{"compound": "monoclinic HfO2", "space_group": "P21/c", "system": "Cr on Hf's site, charge -1, spin 3/2, about C1 symmetry, nucleus: O with 1 Cr at 1.92 Å and 2 Hf at 2.02 to 2.11 Å, 1.92 Å from the atom with the most spin", "method": "PBEsol on HSE06 geometries", "isotropic ¹⁷O hyperfine coupling a [MHz]": 3.46, "axial ¹⁷O hyperfine coupling b (A∥ = a + 2b) [MHz]": 1.95, "quadrupole coupling eQVzz/h of ¹⁷O [MHz]": -2.07, "net spin on the atom (in its Voronoi cell) [electrons]": 0.037}
{"compound": "F in an interstitial site at the coincidence boundary between MoSi2(110) (tetragonal) and SiC(111) (3C polytype, Si-terminated)", "system": "0.71 nm² of interface per solute atom, surface cell ratio 4:9, relative rotation 0.1°, residual SiC strain -2% / -2.3%", "method": "PBEsol", "remark": "not checked against measurements; an idealized interface, with no sites tried inside the SiC", "segregation energy from an interstitial site in bulk MoSi2 (negative if bound) (most stable site) [eV]": -4.62}
{"compound": "methylated a-SiO2 (SiOCH model) with 2.8 Si-CH3 and 1.4 OH per nm²", "system": "octylphosphonic acid adsorbed, simulation cell cross-section 2.90 nm²", "method": "r2SCAN+rVV10", "remark": "one patch of a glass that a learned potential made; the slab may have a lower form", "shortest distance from the molecule's O to the surface's H [Å]": 1.67, "shortest distance from the molecule's H to the surface's O [Å]": 1.79, "net Bader charge of the adsorbed molecule [e]": 0.00}
{"compound": "Hf(NEt2)4 adsorbed on Si(100)-(2×1), with one OH and one H on each dimer, and every OH on the same side of the row", "system": "coverage 0.42 per nm², intact", "method": "ωB97M-V//r2SCAN+rVV10", "remark": "not checked against measurements; at best metastable, as a reacted form is lower in r2SCAN+rVV10", "adsorption energy (negative if bound) [eV]": -1.11}
{"compound": "amorphous InGaZnO4 of low density (5.24 g/cm³)", "system": "O atom (bonded to 1 In, 1 Ga and 1 Zn at 1.82 to 2.15 Å), defect-free, quenched sample 7", "method": "LAK on r2SCAN geometries", "remark": "such values missed their lab check; a learned potential made the glass", "quadrupole coupling C_Q of ¹⁷O [MHz]": 5.01}
{"compound": "(110) face of bare molybdenum", "system": "ordered monolayer of the phosphonic acid C12H11O3P (R-PO(OH)2 → RPO3H* + ½ H2, R = biphenyl-4-yl), 4.09 molecules per square nanometre, with 2 in the computational cell", "method": "rev-vdW-DF2", "mean number of bonds to the surface [per molecule]": 3, "mean bond length from the molecule's O to the surface's Mo [Å]": 2.28}
{"compound": "anatase (titanium(IV) oxide)", "system": "V_Ti–F_O complex, global-minimum configuration found for each charge state", "method": "DD-r2SCAN", "remark": "not checked against measurements", "relaxation volume (charge -3, Fermi level at the valence band top) [Å³]": 2.2, "relaxation volume (charge -3, Fermi level at the conduction band bottom) [Å³]": 3.0, "slope of the formation energy with tensile biaxial strain in the (001) plane (charge -3, Fermi level at the valence band top) [meV/%]": -294, "slope of the formation energy with tensile strain under uniaxial stress along [100] (charge -3, Fermi level at the valence band top, minimum over orientations) [meV/%]": -123, "slope of the formation energy with tensile strain under uniaxial stress along [100] (charge -3, Fermi level at the valence band top, maximum over orientations) [meV/%]": -112}
{"compound": "borophosphosilicate glass (BPSG) with 3 B and 2 P atoms per 14 Si atoms (Si28B6P4O75 cell)", "system": "one Cl2 molecule, at one cell's bottleneck, in a ring of 5 Si, 1 B, 1 P and 7 O atoms, centred 2.19 Å from the nearest atom of the undisturbed glass, closest contact Cl to B 2.56 Å", "method": "PBE0-D3(BJ) on r2SCAN+rVV10 geometries", "remark": "not checked against measurements; the glass is a bond-switching model", "barrier to permeation (highest point of the easiest path through the glass, relative to the free gas) [eV]": 1.30, "barrier to diffusion (highest point of the easiest path through the glass, relative to the lowest site) [eV]": 1.67}
{"compound": "PSG with a cation fraction P/(P + Si) of 1/9 (model Si32P4O74)", "system": "one Cl2 molecule, energetically preferred site in one glass model, centered 3.07 Å from the nearest atom of the unperturbed network, closest approach Cl–O at 3.00 Å", "method": "r2SCAN+rVV10", "remark": "not checked against measurements; the glass is a bond-switching model", "solution energy (from the free gas, negative if bound) [eV]": -0.64, "zero-point correction to the solution energy [eV]": 0.02}
{"compound": "cobalt metal", "space_group": "P63/mmc", "system": "brittle cleavage along a (0001) sheet of P solutes occupying Co lattice sites, phosphorus sheet concentration 4.78/nm², equivalent to 1 in every 4 primitive planar cells, neutral supercell, split at an interlayer distance of 1.98 Å", "method": "r2SCAN on rescaled PBEsol geometries", "remark": "not checked against measurements", "change in the rigid work of separation per P atom (from the pure crystal's) [eV]": -1.27, "peak traction (in rigid separation, estimated at PBEsol's peak opening) [GPa]": 27.5, "relative change in the peak traction (from the pure crystal's, estimated at PBEsol's peak opening) [%]": -20.9}
{"compound": "copper", "space_group": "Fm-3m", "system": "substitutional Co on the Cu site at the 1/2⟨110⟩ 60° dislocation, dislocation with b = 1/2⟨110⟩ lying along ⟨110⟩ in the (111) slip plane, defect–image distance 7.6 Å along the line", "method": "PBEsol", "remark": "the same calculation in r2SCAN missed its lab check; only the best place tried, as it's hardly bound or is repelled", "binding energy to the dislocation (positive if they attract) [eV]": 0.02}
{"compound": "bare ruthenium(0001)", "system": "bis(ethylcyclopentadienyl)ruthenium adsorbed on a full inhibitor layer of acetylacetone (enol) (bound by Hacac → C5H7O2* + ½ H2; 2.5 per nm²), less one molecule per cell,, simulation cell cross-section 1.57 nm²", "method": "rev-vdW-DF2//r2SCAN+rVV10", "remark": "not checked against measurements", "molecular adsorption energy (negative if bound) [eV]": -0.92}
{"compound": "C interstitial near SiO2 on polar-face 4H-SiC", "system": "d = 6.8 Å on the 4H-SiC side of interface 1 with SiO2, Si face (0001), bonding 1C+2Si (q = +2), 1C+3Si (q = -2)", "method": "TASK", "remark": "one site in one model; shallow levels aren't counted; a lower state of another sort isn't counted", "stable charge with the Fermi level at the VBM of 4H-SiC [e]": 2, "stable charge with the Fermi level at the CBM of 4H-SiC [e]": -2}
{"compound": "polar o-phase (Pca21) ZrO2 (001) film with 6 layers of metal ions and vacuum on both sides", "system": "polar axis c, 1×2 cell, with 2 × (OH⁻ added on the positive face and H⁺ added on the negative face), doped with 1 Ti for Zr per 53 Å² cell, dopants in the middle layers", "method": "r2SCAN+rVV10", "remark": "not checked against measurements; sensitive to the arrangement of H; its sign can depend on which middle layer the dopants took", "change on doping in the vacuum-level step (polarization's positive face minus polarization's negative face) [eV]": 0.04}
{"compound": "splitting of the PO adsorbate into oxygen and phosphorus adatoms on the silicon-terminated (011) face of IrSi (unit-cell edges b < a < c)", "method": "r2SCAN+rVV10//rev-vdW-DF2", "remark": "the same calculation in rev-vdW-DF2 missed its lab check", "activation barrier from the adsorbed reactant [eV]": 1.48}
{"compound": "electron-induced dipolar dissociation of gaseous Ta(O)H into O⁻ and TaH⁺", "method": "ωB97M-V//ωB97X-D3(BJ)", "remark": "not checked against measurements; a ground state's spin is unsure", "thermochemical threshold energy at 0 K [eV]": 13.66}
{"compound": "Al", "space_group": "Fm-3m", "system": "under a constant hydrostatic pressure of 4 GPa, in tension along [100], other stresses relaxed, stress and strain counted from the hydrostatic state", "method": "r2SCAN", "remark": "past the first instability in r2SCAN", "shortest Al-Al distance (among the unstrained crystal's neighbours, at the highest stress) [Å]": 2.65, "longest Al-Al distance (among the unstrained crystal's neighbours, at the highest stress) [Å]": 3.25}
{"compound": "the gas-phase dissociative ionization e⁻ + SiH → Si⁺ + H + 2 e⁻", "method": "B2GP-PLYP-D3(BJ)//ωB97X-D3(BJ)", "remark": "not checked against measurements", "thermochemical threshold energy at 0 K [eV]": 10.99}
{"compound": "Si nitride Si-N bond cleavage by F⁻ (Si(NH2)3-NHSi(OH)3 cluster, water as solvent)", "system": "explicit solvation by 3 further H2O, 1 mol dm⁻³ etchant, by an associative mechanism", "method": "LC-ωPBE-D3(BJ)/SMD//B3LYP-D4", "remark": "this method missed its lab check; ωB97M-V's Si-N barriers are far below those from measured etch rates", "Gibbs energy barrier at 25 °C (largest rise from the reactants or any minimum reached first) [kJ/mol]": 57.5, "log10 of the Eyring rate per bond in s⁻¹ (25 °C, 1 mol/L of etchant)": 2.7}
{"compound": "monoclinic gallium sesquioxide", "system": "Ti_Ga–N_O complex, global-minimum configuration found for each charge state", "method": "r2SCAN", "remark": "the pair may not be bound; the supercell may bias an open shell's anisotropy; not checked against measurements", "slope of the formation energy with tensile biaxial strain in the (001) plane (charge +1, Fermi level at the valence band top) [meV/%]": -86, "slope of the formation energy with tensile strain under uniaxial stress along [100] (charge +1, Fermi level at the valence band top) [meV/%]": -28}
{"compound": "OH-terminated amorphous Ta2O5 (4.7 OH nm⁻²)", "system": "reaction [C4H9O3P]H* + Ru(EtCp)2 → [C4H9O3P]Ru(EtCp)* + EtCpH (Ru(EtCp)2 = bis(ethylcyclopentadienyl)ruthenium) at a full inhibitor layer of butylphosphonic acid (bound by BuPO3H2 + OH* → PC4H10O3* + H2O; 4.7 per nm²), 1.27 nm² surface unit cell, gas-phase pressure of 10 Pa", "method": "transition-state theory on rev-vdW-DF2//r2SCAN+rVV10", "remark": "not checked against measurements; from a constrained structure, not a true saddle; one patch of a glass that a learned potential made; the final products' energy is unknown; the slab has a lower form; with estimated vibrations", "log10 of the net rate per site in s⁻¹, ignoring competing reactions (150 °C)": -68.3, "log10 of the net rate per site in s⁻¹, ignoring competing reactions (250 °C)": -55.7, "log10 of the net rate per site in s⁻¹, ignoring competing reactions (350 °C)": -47.1}
{"compound": "hydrogen-passivated silicon (001) 2×1 surface with one As neighbour in the top layer, at the nearest equivalent site not bonded to the reaction site", "system": "reaction H* + H* → H2(g) (recombinative desorption) at the two atoms of one dimer (Si-H and Si-H), no hydrogen adsorbed on arsenic, 2.36 nm^2 supercell", "method": "r2SCAN+rVV10", "remark": "not checked against measurements", "reaction energy (to the separated products) [eV]": 2.21, "reaction energy (to the adsorbed products, before desorption) [eV]": 2.17, "desorption energy of the gaseous product [eV]": 0.04}
{"compound": "MgO", "space_group": "Fm-3m", "system": "vacancy of Mg, charge +1, spin 3/2, about C2v symmetry, nucleus: O with 5 Mg at 2.01 to 2.05 Å, 3.07 Å from the atom with the most spin", "method": "DD-PBE0 on HSE06 geometries", "remark": "HSE06, which gave the structure, may spread the hole too far; the sign means little, as η is near 1", "quadrupole coupling eQVzz/h of ¹⁷O [MHz]": -0.83}
{"compound": "amorphous In-Ga-Zn oxide (In:Ga:Zn = 1:3:6)", "system": "O atom (bonded to 3 Ga and 1 Zn; 2.90 Å from the defect) at an O vacancy (charge +2; the missing O was bonded to 1 Ga and 3 Zn; nearest metals Zn at 1.9 Å, Zn at 2.4 Å, Ga at 2.8 Å, Zn at 3.0 Å and Zn at 3.1 Å)", "method": "r2SCAN", "remark": "not checked against measurements; a learned potential made the glass; without the cell's charged background, about 0.2 eV higher per unit of positive charge; with the core hole its sign may differ", "initial-state O 1s binding-energy shift (relative to its element's mean in the defect-free film) [eV]": 0.60, "initial-state O 1s binding-energy shift (relative to the same atom without the defect) [eV]": -0.18}
{"compound": "tetragonal YC2", "space_group": "I4/mmm", "system": "r2SCAN structure", "method": "r2SCAN", "product ρλ of resistivity and mean free path (constant mean free path, along a) [×10⁻¹⁶ Ω m²]": 12.6, "product ρλ of resistivity and mean free path (constant mean free path, along c) [×10⁻¹⁶ Ω m²]": 8.12, "product ρλ of resistivity and mean free path (constant mean free path, from the conductivity's mean over directions) [×10⁻¹⁶ Ω m²]": 10.6}
{"compound": "Er-doped polar orthorhombic Hf0.5Zr0.5O2 (Pca2₁) with Er on 18.8% of cation sites and charge-compensating vacancies on 4.69% of O sites", "system": "fully relaxed, one Hf13Zr13Er6O61 special quasirandom structure (SQS), single-domain, x_1 along the long axis and x_3 along P, with P referenced to fluorite", "method": "r2SCAN", "remark": "not checked against measurements; the polar phase is strongly distorted; a more distorted form of the stress-free polar phase is lower", "elastic constant C44 [GPa]": 70, "elastic constant C55 [GPa]": 62, "elastic constant C66 [GPa]": 86}
{"compound": "Si–Ge oxidation by HO2⁻(aq) in SiGe modeled as the SiH(GeH3)(SiH3)-GeH3 cluster", "system": "3 additional explicit water molecules, 1 M etchant, stepwise oxidation", "method": "ωB97M-V/SMD//B3LYP-D4", "remark": "this method missed its lab check", "electronic energy of the reactant complex relative to the separated reactants [kJ/mol]": -27.2, "electronic energy of the first transition state relative to the separated reactants (Si-O forms) [kJ/mol]": -23.8, "electronic energy of the intermediate relative to the separated reactants (adduct) [kJ/mol]": -37.9, "electronic energy of the second transition state relative to the separated reactants (Ge-O forms, Si-Ge breaks and O-O breaks) [kJ/mol]": -2.6, "electronic energy of the product complex relative to the separated reactants [kJ/mol]": -462.2}
{"compound": "amorphous oxide with a metal composition of In:Ga:Zn = 2:1:1", "system": "O atom (bonded to 3 In and 1 Zn; 2.66 Å from the defect) at an O vacancy (charge +2; the missing O was bonded to 2 In and 1 Zn; nearest metals In at 2.2 Å, Zn at 2.4 Å, In at 2.4 Å, In at 3.1 Å and Zn at 3.2 Å)", "method": "r2SCAN", "remark": "not checked against measurements; a learned potential made the glass; without the cell's charged background, about 0.2 eV higher per unit of positive charge; with the core hole its sign may differ", "initial-state O 1s binding-energy shift (relative to its element's mean in the defect-free film) [eV]": 0.12, "initial-state O 1s binding-energy shift (relative to the same atom without the defect) [eV]": 0.20}
{"compound": "transition state in the aqueous cleavage of the Sn-O bond of Sn(OH)3-OSn(OH)3 (a cluster model of SnO2) by water", "system": "3 further explicit waters, in pure water, hydrolysis; at this point: Sn-O breaks", "method": "ωB97M-V/SMD//B3LYP-D4", "Sn-O Wiberg bond order (bond to the leaving group)": 0.03, "intrinsic atomic orbital charge on the central Sn [e]": 1.98, "intrinsic atomic orbital charge on the leaving O [e]": -0.92}
{"compound": "amorphous In2O3", "system": "In atom (bonded to 5 O; 3.90 Å from the defect) at an O vacancy (charge 0; the missing O was bonded to 3 In; nearest metals In at 1.9 Å, In at 2.4 Å, In at 3.1 Å, In at 3.7 Å and In at 3.8 Å)", "method": "LAK on r2SCAN geometries", "remark": "such values missed their lab check, which had only other elements; a learned potential made the glass; the structure isn't a minimum in HSE06; it may ionize in a larger cell; includes a lasting rearrangement of the glass", "quadrupole coupling C_Q of ¹¹⁵In [MHz]": -224}
{"compound": "monoclinic P21/c Hf0.75Zr0.25O2 with uncompensated V_O on 6.25% of the O sites", "system": "cell and ions relaxed to zero stress, single Hf24Zr8O60 SQS cell", "method": "HSE06", "remark": "not checked against measurements", "computed band gap (counting any defect levels) [eV]": 1.49}
{"compound": "HfBr4 adsorbed on TiN(111) with a full monolayer of NH at the next N lattice sites", "system": "adsorbed without dissociation, 1.08/nm²", "method": "vdW-DF2", "remark": "an idealized termination", "shortest bond from adsorbate Hf to surface N [Å]": 2.35}